crystal	case	method	remark	Bader atomic charge of the Ir atom taking part in the reaction, at the transition state [e]	Bader atomic charge of the C atom taking part in the reaction, at the transition state [e]	Bader atomic charge of the H atom taking part in the reaction, at the transition state [e]
clean (111) surface of iridium	reaction Hf(NMe2)4 → C8H23HfN4* + H* (by C-H scission; Hf(NMe2)4 = tetrakis(dimethylamido)hafnium), A = 1.02 nm² per cell	r2SCAN+rVV10	crowded by its periodic images	0.01	0.26	0.04